DFT results

At the r2SCAN+rVV10//rev-vdW-DF2 level, the dissociation of adsorbed H2O2 into adsorbed OOH and H on CH2CHCH2-precovered Ir(111) (2.9 CH2CHCH2 per nm²) (1.03 nm² cell) (remark: not checked against measurements; an adsorbed state may be short-lived) shows a reaction energy (each species adsorbed separately) of -0.31 eV.

At the rev-vdW-DF2 level, Al–acac bond breaking (Al(acac)Cl* → AlCl* + acac*) on the Al/Ru-terminated RuAl(110) slab (acac: acetylacetonate) (remark: this method puts whole depositions too far uphill) shows a reaction energy (each species adsorbed separately) of 0.62 eV.

At the rev-vdW-DF2 level, the reaction CH3CNCH(CH2)CH2* → CH2CH(CH2)N* + CH3C* on Al-terminated NiAl(100) (remark: not checked against measurements) shows a reaction energy (each species adsorbed separately) of -0.71 eV.

According to r2SCAN+rVV10//rev-vdW-DF2, the reaction Al(acac)I* → AlI* + acac* on Al/Cu-terminated η2-CuAl(001) (axes b < c < a) (acac: acetylacetonate) (remark: this method puts whole depositions too far uphill) has a reaction energy (each species adsorbed separately) of 1.21 eV.

According to rev-vdW-DF2, cyclo[C(CHCH2)CH(O)CHCHCH]* + * → cyclo[C(CHCH)CH(O)CHCHCH]* + H* over Rh(100) (remark: not checked against measurements) has a reaction energy (each species adsorbed separately) of 0.00 eV.

According to r2SCAN+rVV10//rev-vdW-DF2, H loss from SiH2I2* to give SiHI2* and H* on the Si-terminated (111) facet of CoSi2 already carrying 9.0 Cl adatoms per nm² (1.12 nm² cell) (remark: not checked against measurements; the surface itself rearranges; may include a further rebuilding of the surface) has a reaction energy (each species adsorbed separately) of 0.71 eV.

According to RPBE//r2SCAN+rVV10, the reaction Sn-O-H* + ZrCl4 → Sn-O-ZrCl3* + HCl (next cycle's ligand exchange; following O-H* + SnCl4 → O-SnCl3* + HCl and then O-SnCl3* + H2O → O-SnCl2(OH)* + HCl and then O-SnCl2(OH)* + H2O → O-SnCl(OH)2* + HCl and then O-SnCl(OH)2* + H2O → O-Sn(OH)3* + HCl; the grafted Sn is bonded to one O and one OH of the surface) on α-cristobalite SiO2(101) with 4.9 single silanols per nm² (1.63 nm² cell) (remark: not checked against measurements; the starting surface has a lower form) has a reaction energy (from the separated reactants to the separated products) of 0.36 eV, a reaction energy (from the separated reactants to the separated products, at the best site found) of 0.16 eV, a reaction energy (from the separated reactants to the adsorbed products, before desorption) of 0.50 eV and a desorption energy of the gaseous product of -0.14 eV.

According to rev-vdW-DF2, the reaction Zr(CH3O)(MeCp)(CH3)* → Zr(CH3O)(CH3)* + (MeCp)* on Al-terminated D023-ZrAl3(110) (remark: this method puts whole depositions too far uphill) has a reaction energy (each species adsorbed separately) of 0.83 eV.

According to rev-vdW-DF2, the elementary step CHCHN* → HCN* + CH* over (Ni,Si)-terminated NiSi(010) indexed with b < a < c (remark: not checked against measurements) has a reaction energy (each species adsorbed separately) of 0.25 eV.